Crystal, Space group, System, Method, Remark, Result
Al2AsGa4N3P2, R3, -, WC, -, calculated band gap Eg 0.00 eV
CoGdSi3, I4mm, "(1 0 0) surface plane, 8.1-Å-thick slab", r²SCAN, -, E_surf 1.37 J m⁻²
Ca4InZn3, I4/mmm, "(1 0 0) surface plane, 13.0-Å-thick slab", r²SCAN, -, density of states within about 0.2 eV of the Fermi energy 0.649 states/eV per atom
Cu4GaY5, P4/mmm, "Si substituting for Ga (SiGa), 1 out of 4", r²SCAN, -, ΔE_sub 0.13 eV
Al6Cu3Rh, P3m1, "(11-20) surface plane, 8.3-Å-thick slab", GGA-PBEsol, -, calculated band gap Eg 0.00 eV
PdTi2Zn, F-43m, "Ga substituting for Zn (GaZn), 1 out of 8", GGA-PBEsol, -, density of states within about 0.4 eV of the Fermi energy 0.836 states/eV per atom; spin polarisation in the vicinity of the Fermi level 71.07 %; net magnetic moment of the simulation cell (spin only) 17.04 μB; largest single-site spin moment (m_max) 1.150 μB
InAl4PSb4, I-4, "(100) surface, 14.4 Å film", HSE, -, ionization potential (IP) 5.28 eV
W2Mo, -, "(101) film, about 12 Å thick ({310} on the underlying cubic axes)", MGGAC, -, vacuum work function 4.19 eV
BeTe3Zn2, Imm2, "(1 0 0) surface plane, 6.3-Å-thick slab", HSE12, -, calculated minimum direct energy gap 2.899 eV
Sc2Ti2Sn2O, I4/mmm, "(100) surface, 4.1 Å film", HSE, -, density of states within about 0.2 eV of the Fermi energy 0.362 states/eV per atom
CoIr, -, "(010) thin film, ~8 Å slab cut parallel to {0001} of the hexagonal parent structure, with Pt occupying the outermost Co sites", HSE, -, density of states within about 0.2 eV of the Fermi energy 0.526 states/eV per atom; spin polarisation in the vicinity of the Fermi level 12.57 %; largest single-site spin moment (m_max) 2.300 μB
AlCaFGeO4, C2/c, -, GGA-PBEsol, -, orientationally averaged effective hole mass (harmonic average) 2.460 m₀; G_VRH 59.57 GPa; aggregate Young's modulus Y (VRH) 152.6 GPa; highest Gamma-point phonon wavenumber of the calculated cell 838.1 cm⁻¹; Hill-averaged Poisson ratio 0.281; longitudinal sound speed in the polycrystalline material 6.947 km/s
coesite (O2Si), C2/c, "Zn substituting for Si (ZnSi) (site 1 of 2), 1 out of 8", optPBE-vdW, -, net magnetic moment of the simulation cell (spin only) 2 μB; largest single-site spin moment (m_max) 0.344 μB
Ga2InRhSc4, R-3m, "(10-10) surface plane, 6.8-Å-thick slab", GGA-PBEsol, -, E_surf 1.41 J m⁻²
B2Fe2Pt, P4/mbm, -, r²SCAN, -, density of states within about 0.4 eV of the Fermi energy 0.578 states/eV per atom; spin polarisation in the vicinity of the Fermi level -47.20 %; G_VRH 103.3 GPa; aggregate Young's modulus Y (VRH) 268.0 GPa; c11 435.6 GPa; c12 166.9 GPa
CsCl-type CuPd, -, "Hf substituting for Pd (HfPd), 1 out of 16", HSE, "doubtful: the average over energy may be far from the value at the Fermi level itself, and can even change the other way", density of states within about 0.4 eV of the Fermi energy 0.204 states/eV per atom
Al2C3Nb2Ti3, R-3m, "neutral vacant C site (VC) (next to 3 Nb and 3 Ti), 40-atom host supercell", rMS-RPBEl, -, density of states within about 0.4 eV of the Fermi energy 0.396 states/eV per atom
Cs2FeF6, P-3m1, "(11-20) surface, 12.2 Å film", HSE, -, largest single-site spin moment (m_max) 3.408 μB
Ga2GeTe, I-42d, -, GGA-PBEsol, -, calculated minimum direct energy gap 0.237 eV
La2LuO6Sc, P-6m2, "(11-20) surface plane, 5.6-Å-thick slab", HISS, -, calculated minimum direct energy gap 4.556 eV
Ge3Ti4W, I4/mcm, "(1 0 1) surface plane, 11.3-Å-thick slab", HSE12s, -, vacuum work function 3.93 eV
CNbV, Pnma, -, r²SCAN, -, mean atomic volume 12.5 Å³/atom
Ag3Pd, Pmmn, "neutral Pd-on-Ag antisite (PdAg) (site 2 of 2), 32-atom host supercell", HISS, -, density of states within about 0.4 eV of the Fermi energy 0.195 states/eV per atom
Ti4CrGa3, I4/mmm, "(100) surface, 10.7 Å film", GGA-PBEsol, -, vacuum work function 4.48 eV